crystal & symmetry & case & method & remark & result \\
\hline
LaAgOTe & P4/nmm & small electron polaron & r2SCAN & no self-trapped carrier was found & stabilisation energy of the self-trapped state 0.00 eV \\
K$_4$GeSe$_4$ & P$\bar{4}$3n & small electron polaron & r²SCAN+rVV10 & - & stabilisation energy of the self-trapped state 0.49 eV; energy level below the conduction band minimum 1.29 eV; lattice deformation energy 0.80 eV; migration barrier 0.33 eV \\
Ca6HfO8 & Fm-3m & self-trapped electron & r2SCAN & no self-trapped carrier was found & stabilisation energy of the self-trapped state 0.00 eV \\
chalcopyrite-ordered In$_{0.5}$Ga$_{0.5}$As & - & self-localized hole & r²SCAN+rVV10 & no self-trapped carrier was found & stabilisation energy of the self-trapped state 0.00 eV \\
CaZrGeO$_5$ & P$\bar{1}$ & self-localized hole & r2SCAN & - & stabilisation energy of the self-trapped state 1.11 eV; level energy relative to the VBM (E − E$_{VBM}$) 2.61 eV; lattice deformation energy 1.50 eV; migration barrier 0.56 eV \\
BaAg$_2$O$_2$ & I4$_1$/amd & small electron polaron & r2SCAN & no self-trapped carrier was found & stabilisation energy of the self-trapped state 0.00 eV \\
Sr3TeS2 & Immm & self-trapped hole & r²SCAN+rVV10 & no self-trapped carrier was found & stabilisation energy of the self-trapped state 0.00 eV \\
CdGa$_4$Sb$_4$Se & R3m & self-localized hole & r²SCAN+rVV10 & no self-trapped carrier was found & stabilisation energy of the self-trapped state 0.00 eV \\
chalcopyrite AgInTe$_2$ & - & small electron polaron & r²SCAN+rVV10 & no self-trapped carrier was found & stabilisation energy of the self-trapped state 0.00 eV \\
Dy2OS2 & Pnma & self-trapped electron & r2SCAN & no self-trapped carrier was found & stabilisation energy of the self-trapped state 0.00 eV \\
C$_{10}$H$_{10}$N$_2$S$_6$Zn & C2/c & self-localized hole & r²SCAN+rVV10 & - & stabilisation energy of the self-trapped state 0.18 eV; level energy relative to the VBM (E − E$_{VBM}$) 0.65 eV; lattice deformation energy 0.47 eV \\
Ba4Ta2O9 & P63/m & self-trapped hole & r2SCAN & - & stabilisation energy of the self-trapped state 0.89 eV; level energy relative to the VBM (E − E$_{VBM}$) 2.40 eV; lattice deformation energy 1.51 eV \\